Calculated properties

We ran DD-PBE0 on HSE06 geometries on the Si_N–H_i complex in β-Si3N4 (charge -1, spin 1/2, on the N site with 3 Si at a mean 1.74 Å, about C1 symmetry, nucleus: Si with 3 N at 1.77 to 1.78 Å and 1 Si at 2.22 Å, 2.22 Å from the atom with the most spin) (remark: this charge is never the stable one; the isotropic part lacks core polarization) and found that its ²⁹Si isotropic hf coupling (Axx + Ayy + Azz)/3 is -388 MHz and its ²⁹Si anisotropic hyperfine parameter b (with A∥ = a + 2b) is -19.4 MHz. When the reaction Al(N(CH3)2)(acac)* → Al(N(CH3)2)* + acac* on Al/Ni-terminated NiAl(110) (acac: acetylacetonate) is calculated with r²SCAN+rVV10//rev-vdW-DF2 (remark: this method puts whole depositions too far uphill), the reaction energy with each species adsorbed separately is 1.59 eV. When one Kr atom in organosilicate glass (SiCOH) with CH2 as a quarter of its bridges (modelled as Si32C16O48H32) (at one cell's bottleneck, in a ring of 12 Si, 3 C and 9 O atoms, centred 1.58 Å from the nearest atom of the undisturbed glass, closest contact Kr to H 2.45 Å) is calculated with transition-state theory on r²SCAN+rVV10 (remark: not checked against measurements; the glass is a bond-switching model; may hold only below about 10^5 Pa; uncertain by an order of magnitude or more; a real film may be far more permeable), the log₁₀[P/(mol m⁻¹ s⁻¹ Pa⁻¹)] (that cell, dilute gas, 25 °C) is -22.6. When the gas-phase dissociative ionization e⁻ + GeCl2(OMe) → GeCl2⁺ + OCH3 + 2 e⁻ is calculated with ωB97M-V//ωB97X-D3(BJ) (remark: not checked against measurements), the 0 K thermochemical threshold energy is 11.71 eV. When Al-doped antipolar o-Hf0.5Zr0.5O2 (Pbca), Al on 6.25% of cation sites, 1.56% compensating and 1.56% uncompensated V_O as fractions of O sites (fully relaxed, single Hf15Zr15Al2O62 SQS) is calculated with r²SCAN+rVV10, the mean atomic charge of Al from Bader analysis is 2.59 e, the mean atomic charge of Hf from Bader analysis is 2.73 e, the mean atomic charge of Zr from Bader analysis is 2.60 e and the mean atomic charge of O from Bader analysis is -1.37 e. When the gas-phase reaction GaMe(NH2)2 → GaMe(NH2) + NH2 is calculated with ωB97M(2)//PBE0-D3(BJ) (remark: not checked against measurements; a structure keeps a stray imaginary mode), the bond-breaking enthalpy at 298 K is 384.9 kJ/mol. When the reaction O-H* + SiH(NMe2)3 → O-SiH(NMe2)2* + HNMe2 (SiH(NMe2)3 = tris(dimethylamino)silane) at a full inhibitor layer of (dimethylamino)trimethylsilane (bound by SiMe3(NMe2) + H* → SiC3H9* + C2H7N; 2.8 per nm²) on amorphous SiO2 with 4.1×10¹⁴ OH/cm² (in-plane cell area 1.45 nm², pressure of the gas 10 Pa) is calculated with transition-state theory on HSE06-D3(BJ)//r²SCAN+rVV10 (remark: not checked against measurements; a higher saddle may lie on the way; an unconfirmed saddle; one patch of a glass that a learned potential made; the by-product is still bonded; the slab has a lower form; with estimated vibrations), the log10 of the net rate per site in s⁻¹ at 150 °C, ignoring competing reactions is -24.7, the log10 of the net rate per site in s⁻¹ at 250 °C, ignoring competing reactions is -20.7 and the log10 of the net rate per site in s⁻¹ at 350 °C, ignoring competing reactions is -17.9. We ran r²SCAN ΔSCF on r²SCAN+rVV10 geometries on a surface Hf atom (bonded to 4 F and O, and to 2 N of the adsorbate; 0.1 Å below the adsorbate-free surface's top heavy atom) beside intact adsorbed SiMe2(NMe2)2 on fluorinated monoclinic HfO2(-111), with 18.3 F per nm² (coverage 0.76 per nm²) (remark: its lab check passed, but had no case like this; the surface is metastable, as it has a lower form; a bond of the surface opens; less sure for a transition metal in a compound) and found that its Hf 4f7/2 relative binding energy (substrate line set to zero) is 1.12 eV, its initial-state contribution to the Hf 4f7/2 core-level shift relative to the substrate peak is 0.76 eV and its final-state component of the Hf 4f7/2 CLS (referenced to the substrate line) is 0.36 eV.